Calculated properties

## interfacial Ti in the Mo(110)/N-TiN(111) coincidence interface (N-terminated TiN), 0.98 nm² of interface per solute atom, surface cell ratio 14:13, relative rotation 0.8°, residual TiN strain 0.2% / -2.7%
r2SCAN meta-GGA results
remark: not checked against measurements; an idealized interface, with no sites tried inside the TiN; the fracture surfaces are metastable
free-surface segregation energy of a substitutional solute in molybdenum, segregated to the Mo fracture surface (negative if bound): -0.21 eV

## manganese at the coincidence-lattice interface of molybdenum (110) with the oxygen-terminated (0001) face of α-quartz SiO2, 1.19 nm² of interface per solute atom, surface cell ratio 17:6, relative rotation 4.7°, residual SiO2 strain -0.9% / -4.3%
r2SCAN meta-GGA results
remark: not checked against measurements; an idealized interface, with no sites tried inside the SiO2; the partner has distorted; the conductor would break within itself first; the fracture surfaces are metastable; the bare oxygen-rich face may have a lower form
free-surface segregation energy of a substitutional solute in molybdenum, segregated to the Mo fracture surface (negative if bound): -0.87 eV

## Ti impurity at the bcc Mo Σ7 (321)[-111] symmetric tilt GB, one solute per 0.93 nm² of boundary area
r2SCAN meta-GGA results
remark: not checked against measurements
FS segregation energy with the solute in its most stable site on either fracture surface, substitutional site in bulk Mo as zero (negative = bound): -0.05 eV

## interfacial F in the Mo(110)/N-TaN(0001) coincidence interface (N-terminated TaN, WC structure type), 1.05 nm² of interface per solute atom, surface cell ratio 15:14, relative rotation 0.4°, residual TaN strain 1.4% / -0.7%
r2SCAN meta-GGA results
remark: not checked against measurements; an idealized interface, with no sites tried inside the TaN; the fracture surfaces are metastable; the host has moments that may be an artifact
free-surface segregation energy of a substitutional solute in molybdenum, segregated to the Mo fracture surface (negative if bound): -5.88 eV

## Si at the coincidence interface of Mo(110) with Si-terminated 3C-SiC(111), 0.84 nm² of interface per solute atom, surface cell ratio 6:5, relative rotation 19.5°, residual SiC strain 2.3% / 0.2%
r2SCAN meta-GGA results
remark: not checked against measurements; an idealized interface, with no sites tried inside the SiC
free-surface segregation energy of a substitutional solute in molybdenum, segregated to the Mo fracture surface (negative if bound): -1.55 eV

## aluminum at the coincidence-lattice interface of molybdenum (110) with the (0001) face of β-phase Si3N4, 1.05 nm² of interface per solute atom, surface cell ratio 15:2, relative rotation 19.5°, residual Si3N4 strain 3.6% / 1.5%
r2SCAN meta-GGA results
remark: not checked against measurements; an idealized interface, with no sites tried inside the Si3N4; the fracture surfaces are metastable; may not be fully relaxed
free-surface segregation energy of a substitutional solute in molybdenum, segregated to the Mo fracture surface (negative if bound): -0.81 eV